Simulation summary

TiMo3 (Cmmm, no. 65)
functional: DFT-PBEsol
lattice constant a: 3.123 Å
lattice constant b: 4.478 Å
lattice constant c: 8.785 Å
density: 9.075 g/cm³
mean distance to the nearest neighbour: 2.689 Å

V (Im-3m)
functional: DFT-PBEsol
lattice constant a: 2.958 Å
density: 6.537 g/cm³
mean distance to the nearest neighbour: 2.562 Å
measured: a = 3.04 Å (bcc), density = 6.1 g/cm³ (293 K)